{"compound": "Al2O3(0001) (α phase, clean surface)", "system": "surface Al atom (bonded to 3 O, and to N of the adsorbate; 0.3 Å above the adsorbate-free surface's top heavy atom; one of 2 alike) beside intact adsorbed ZrCp(NMe2)3, coverage 0.73 per nm²", "method": "HSE06 ΔSCF on r2SCAN+rVV10 geometries", "remark": "its lab check passed, but had no case like this; partly dissociated, with a bond stretched by over 18%; at best metastable, as a reacted form is lower", "binding energy offset of the aluminum 2p3/2 photoemission peak from the substrate's own peak [eV]": -0.57}